Q: What does r2SCAN+rVV10//rev-vdW-DF2 give for the loss of one H atom from adsorbed NH₃ to the Mo(110) surface, leaving NH₂* and H*, at a CO precoverage of 7.1 per nm² (supercell area of 1.12 nm²) (remark: the same calculation in rev-vdW-DF2 missed its lab check on clean surfaces' barriers; the layer rearranges into a higher form than its reference, and a lower one may exist; any barrier to entering the layer is left out)?
A: The apparent activation energy relative to the gas-phase reactant is -0.54 eV.

Task: estimate the RPBE//rev-vdW-DF2 result for the reaction N2H4* → NH2NH* + H* on Ru(0001) precovered with 2.5 acac per nm² (1.59 nm² cell, acac: acetylacetonate) (remark: the barrier may be too high, as the path starts above the reactants' lowest state; any barrier to entering the layer is left out).
Answer: apparent activation energy relative to the gas-phase reactant 0.04 eV